Simulation summary

Q: What does HSE give for the strontium titanium tin oxide Sr3Ti2SnO9 (P-3m1, no. 164) (uniaxial strain ∥ [11-20]: -2.4%)?
A: The theoretical minimum direct energy gap is 4.311 eV.

Q: What does r2SCAN0+SOC give for rhombohedral Sb2Te3 (uniaxial strain ∥ [1-100]: +1.6%)?
A: The theoretical minimum direct energy gap is 0.488 eV.